Task: estimate the r2SCAN result for In₅Ir₄Pt [P4/mmm].
Answer: width of the photon-energy range with hyperbolic dispersion 0.00 eV and mean interband ε″ (800–2500 nm) 21